First-principles data

Task: estimate the DFT-r2SCAN result for monoclinic Na<sub>2</sub>BiSbO<sub>4</sub> (space group C2, #5).
Answer: volume 15 Å³/atom

Q: What does DFT-r2SCAN give for orthorhombic Ir<sub>2</sub>Te<sub>3</sub> (space group Pbcn, #60)?
A: The volume is 22 Å³/atom.